First-principles data

Crystal  Case  Theory  Cu 2p3/2 core-electron binding energy (CEBE) from EF on a scale anchored to one measured line [eV]  ΔBE(Cu 2p3/2) vs. the substrate peak [eV]
adsorbate-free Cu(111)  surface Cu atom (bonded to 9 Cu, and to O of the adsorbate; 0.1 Å above the adsorbate-free surface's top heavy atom) beside intact adsorbed H2O, coverage 1.14 × 10¹⁴ cm⁻²  RPBE ΔSCF on r2SCAN+rVV10 geometries  932.43  -0.38